At the optB86b-vdW level, a HfSe2-supported ZrSSe layer (Se-Zr-S bottom to top) under the AbC AbC → AbC BcA sliding transition (sites lettered from the bottom, anions in capitals, strained to a common lattice) (remark: not checked against measurements; sensitive to the choice of valence shells) shows an interlayer binding energy (in AbC AbC stacking) of 22.94 meV/Å², a sliding barrier (out of AbC AbC stacking) of 35.92 meV per unit cell, a sliding barrier per area (out of AbC AbC stacking) of 3.000 meV/Å², a sliding barrier (out of AbC BcA stacking) of 2.93 meV per unit cell and a peak interlayer shear stress (out of AbC AbC stacking) of 548 MPa.

At the HSE06-D3(BJ)//r2SCAN+rVV10 level, the ligand transfer F* + MoO2Cl2 → Cl* + MoO2FCl, which hands Cl to a top Zn atom (originally bonded to 4 F and 1 O) on F-terminated wurtzite ZnO(10-10) with 11.9 F/nm² (1.34 nm² cell) (remark: not checked against measurements; the surface is metastable, as it has a lower form) shows an energy of the most strongly bound state found (relative to the separated reactants) of -1.55 eV.

At the r2SCAN ΔSCF on r2SCAN+rVV10 geometries level, an F atom (bonded to Hf of the surface) of reacted F2 (split into 2 × F (on Hf)) on surface-hydroxylated m-HfO2(001) (7.6 OH_br/nm²) (coverage 0.95 per nm²) (remark: not checked against measurements; other products may be lower) shows a core-level F 1s binding-energy shift (relative to F bonded to F in gaseous F2) of -8.18 eV, an initial-state part of the F 1s shift (relative to F bonded to F in gaseous F2) of -5.31 eV and a final-state (screening) part of the F 1s shift (relative to F bonded to F in gaseous F2) of -2.87 eV.

According to PBEsol, the Cu adatom on pseudomorphic 2 ML Co/Rh(111) (remark: not checked against measurements; the adatom is metastable, as it's lower once it enters or rearranges the surface; a lower route may have been missed; the added element's arrangement is assumed) has a barrier for exchange with a surface atom of 0.546 eV.

At the r2SCAN+rVV10 level, bromine-doped 2H-MoS2 (P63/mmc) at a doping level of 7.7×10²⁰ atoms/cm³ (2.08% S-site substitution) (bulk layered crystal, periodic array of neutral dopants, at the undoped r2SCAN+rVV10 lattice, site symmetry 3m) (remark: not checked against measurements; another form is close in energy, and other methods may prefer it) shows a lattice strain perpendicular to c if the cell were freed of 0.115 %, a linear lattice strain per dopant density of 2.12 Å³ and a calculated change in the band gap from the dopants' lattice strain alone of 0.012 eV.

According to r2SCAN+rVV10//rev-vdW-DF2, the reaction Ti(N(CH3)2)3(Cp)* → Ti(cyclo[CCHCHCHCH])(N(CH3)2)3* + H* on Si-terminated C54-TiSi2(111) precovered with 13.2 H per nm² (1.82 nm² cell) (remark: the same calculation in rev-vdW-DF2 missed its lab check on clean surfaces' barriers; the layer has a lower arrangement that the search missed; the surface itself rearranges; counts from the reactant's rearranged layer; the top may be too high, as its layer is in a higher form than the reactant's; the search may have missed a lower arrangement of the layer; may include a further rebuilding of the surface; the clean surface was searched harder than the layer; it binds differently on the clean surface) has an energy of the transition state less that on the clean surface, both relative to the gas of 0.62 eV.

At the G0W0@ωB97X-D3(BJ)//ωB97X-D3(BJ) level, gaseous NHSiMe3 (name: trimethylsilylaminyl radical) (remark: not checked against measurements) shows a binding energy of occupied level 13 (counted from the highest, with levels of like energy grouped) of 16.6 eV, a binding energy of occupied level 14 (counted from the highest, with levels of like energy grouped) of 22.2 eV, a binding energy of occupied level 15 (counted from the highest, with levels of like energy grouped) of 23.0 eV, a binding energy of occupied level 16 (counted from the highest, with levels of like energy grouped) of 24.8 eV and a binding energy of occupied level 17 (counted from the highest, with levels of like energy grouped) of 26.2 eV.

At the DD-RSH-CAM level, substitutional La on the Ge site in ordered GeSe0.25S0.75 (space group P-1) (an ordered alloy, on the 2i site with 3 S neighbours at a mean 2.44 Å) (remark: a further charge may be stable; this method missed its lab check) shows a highest stable charge of 1 e and a lowest stable charge of 0.00 e.

According to PBEsol, F segregated to the coincidence interface between Ir(111) and N-terminated wurtzite AlN(000-1) (one solute atom per 0.77 nm², matched at 4:3 surface cells, rotated by 30°, AlN strained by 1% and 1%) (remark: not checked against measurements; an idealized interface, with no sites tried inside the AlN) has a segregation energy from a substitutional site in bulk Ir (negative if bound) (most stable site) of -3.44 eV.

According to r²SCAN, interstitial Re diffusion in CoSi2 (cobalt disilicide) (space group Fm-3m) (remark: not checked against measurements) has a migration barrier (in all three dimensions) of 2.99 eV and a solution energy at the highest saddle (against bulk Re) of 3.52 eV.

At the HSE06 level, a pair made of substitutional La on the Hf site and a H interstitial defect in hafnon (hafnium orthosilicate) (charge +2, spin 1, about C1 symmetry, nucleus: O with 1 Si at 1.65 Å and 1 Hf at 2.09 Å, with the most spin) (remark: the defect's images may have set the spin's place) shows an isotropic ¹⁷O hyperfine coupling a of -29.3 MHz, an axial ¹⁷O hyperfine coupling b (A∥ = a + 2b) of -45.4 MHz, a quadrupole coupling eQVzz/h of ¹⁷O of -9.17 MHz, a field-gradient asymmetry η of 0.80, a net spin on the atom (in its Voronoi cell) of 0.555 electrons and a net s spin on the atom (in its PAW sphere) of 0.011 electrons.

According to HSE06, a Ga dangling bond (backed by three N) with added NH2 near the interface of Al2O3 on Al0.25Ga0.75N(0001) (0.8 Å into the Al0.25Ga0.75N from interface 1, the Ga face, (0001), of Al0.25Ga0.75N against Al2O3) (remark: one site in one model; a metastable level; the glass itself may hold the carrier; a lower structure may be missing; the passivant also bonds to other atoms; its depth differs with its charge; this method missed its lab check) has a transition level above valence band of Al0.25Ga0.75N (+2/+1) of 0.74 eV and a transition level above valence band of Al0.25Ga0.75N (+1/0) of 0.69 eV.

At the harmonic transition-state theory on r2SCAN+rVV10//rev-vdW-DF2 level, SiBrCH3(a) → SiCH3(a) + Br(a) on the W(110) facet (remark: the same calculation in rev-vdW-DF2 missed its lab check on barriers; no saddle, as the path falls straight to the products) shows a log10 of the forward rate constant in s⁻¹ (200 °C) of 11.9, a log10 of the forward rate constant in s⁻¹ (300 °C) of 12.1, a log10 of the forward rate constant in s⁻¹ (400 °C) of 12.3 and a log10 of the backward rate constant in s⁻¹ (300 °C, per site at unit coverages) of -28.9.

According to HSE06 on r2SCAN geometries, an O atom (neighbours Ga at 1.86 Å (which has 3 O), Zn at 1.93 Å (4 O), In at 2.07 Å (6 O); 3.41 Å from the defect) at an O vacancy holding one H (charge 0; as H on metal; the missing O was bonded to 1 In, 1 Ga and 1 Zn; nearest metals Ga at 1.9 Å, Zn at 1.9 Å, In at 2.5 Å, Ga at 2.6 Å and In at 2.9 Å) in amorphous InGaZnO4 (remark: a learned potential made the glass; it may ionize in a larger cell; this form is never the stable one in HSE06) has a net s spin on the atom (in its PAW sphere) of 0.004 electrons and a net p spin on the atom (in its PAW sphere) of 0.063 electrons.

According to r²SCAN, an In atom (bonded to 6 O; 3.44 Å from the defect) at an O vacancy holding two H (charge 0; as two H on metals; the missing O was bonded to 4 In; nearest metals In at 2.1 Å, In at 2.2 Å, In at 2.4 Å, In at 2.9 Å and In at 3.9 Å) in In2O3 in the amorphous phase (remark: not checked against measurements; a learned potential made the glass; with the core hole its sign may differ) has an initial-state In 1s binding-energy shift (relative to its element's mean in the defect-free film) of 0.21 eV and an initial-state In 1s binding-energy shift (relative to the same atom without the defect) of -0.11 eV.

According to r2SCAN on HSE06 geometries, substitutional Li on the Mg site in MgO (magnesia) (space group Fm-3m) (charge +1, spin 1, about Cs symmetry, nucleus: O with 6 Mg at 2.08 to 2.14 Å, 2.95 Å from the atom with the most spin, mean of 2 alike) (remark: HSE06, which gave the structure, may spread the hole too far) has a quadrupole coupling eQVzz/h of ¹⁷O of -0.78 MHz and a net spin on the atom (in its Voronoi cell) of 0.044 electrons.

At the ωB97M-V/C-PCM//B3LYP-D4 level, water attack on cluster-modeled MoO3 (MoO2(OH)-OMoO2OH) with Mo-O bond rupture in aqueous solution (3 further explicit waters, in pure water, hydrolysis) (remark: this method missed its lab check; the change with temperature is unreliable; the metal has fewer neighbors than in many solids, so may react far more easily than its film; the metal may hold too few waters; ωB97M-V's barriers on metals are below measured ones; forms with a further bridge, which can be much lower, were left out) shows a log10 of the Eyring rate per bond in s⁻¹ (80 °C, in pure water) of 6.3 and a log10 of the Eyring rate per bond in s⁻¹ (160 °C, in pure water) of 7.4.

At the level of a mean-field microkinetic model on r2SCAN+rVV10//rev-vdW-DF2 (worse than guessing on published processes), thermal ALD of HfSi on Si-terminated HfSi(210) (axes b < c < a) from Hf(N(CH3)2)4, then Si3H8 (doses: 10 Pa for 2 s then 100 Pa for 10 s, with 5 s purges) (remark: this model missed its lab check; growth from the precursor alone may be false; the model has no sink for the precursor's carbon, so any that stays limits growth; saturation is unsure, as dense layers rebuild the surface; no growth of HfSi, with solid SiC favoured; that may be false, as this functional puts deposition too far uphill) shows a net Hf growth per cycle (100 °C) of 0.00 atoms/nm² and a net Si growth per cycle (100 °C) of 0.00 atoms/nm².

At the r²SCAN level, antipolar orthorhombic Pbca Hf0.5Zr0.5O2 with an erbium cation fraction of 6.25% and a compensating oxygen-vacancy concentration of 1.56% of O sites (clamped to the polar phase's (001) plane at +2% biaxial strain, in its own lowest orientation, one quasi-random Hf15Zr15Er2O63 cell) (remark: not checked against measurements) shows a shortest edge of the pseudocubic cell of 4.968 Å, a middle edge of the pseudocubic cell of 5.167 Å and a longest edge of the pseudocubic cell of 5.382 Å.

At the r²SCAN level, a pair made of substitutional Ti on the Al site and an Al monovacancy in zincblende aluminium arsenide (in the lowest form on its migration path) (remark: not checked against measurements) shows a relaxation volume (charge -2, Fermi level at the valence band top) of -6.0 Å³ and a relaxation volume (charge -2, Fermi level at the conduction band bottom) of 0.3 Å³.

According to r²SCAN, a Ga atom (bonded to 4 O; 3.47 Å from the defect) at interstitial H (charge -1; as a hydroxyl; nearest metals Zn at 2.2 Å, Zn at 2.4 Å, Ga at 2.4 Å, Zn at 2.7 Å and Zn at 2.8 Å) in amorphous mixed oxide of indium, gallium and zinc in the atomic proportions 1:3:6 (remark: such values missed their lab check; a learned potential made the glass; metals trap two of the electrons, and in HSE06 such forms are almost never as stable as charge +1; includes a lasting rearrangement of the glass) has a quadrupole coupling C_Q of ⁷¹Ga of 15.9 MHz and a field-gradient asymmetry η of 0.34.

At the r2SCAN+rVV10 level, SiMe3(NMe2) adsorbed on hydroxylated monoclinic ZrO2(-111), with 2.3 terminal OH, 2.3 bridging OH and 2.3 H2O per nm² (coverage 0.75 per nm², intact) shows a shortest bond from adsorbate H to surface Zr of 2.67 Å, a shortest hydrogen bond (O-H···N, from the surface's H to the acceptor) of 1.69 Å, a largest change in Si-N bond length on adsorption of 0.031 Å and a largest change in C-N bond length on adsorption of 0.015 Å.

According to r²SCAN, amorphous Hf41Si11N48 with one added Li atom (relaxed from the largest voids, mean over sites) (remark: not checked against measurements; a learned potential made the glass) has a solution energy (against bulk Li) of -0.44 eV.

According to r2SCAN on HSE06 geometries, a pair made of substitutional Ga on the Al site and substitutional Ti on the Al site in wurtzite aluminium nitride (space group P63mc) (charge 0, spin 1/2, about C1 symmetry, nucleus: Ti with 4 N at 1.96 to 2.05 Å, part of the defect and with the most spin) has a net spin on the atom (in its Voronoi cell) of 0.848 electrons.